We ran PBEsol on monoclinic SrBaS12 in No. 5 (remark: doubtful) and found that its low-frequency dielectric constant is 16.3.
We ran r2SCAN on the (11-20) facet of rhombohedral AlGa4PSb4 in No. 160 (4.2 Å slab) and found that its valence band maximum below the vacuum level is 5.25 eV.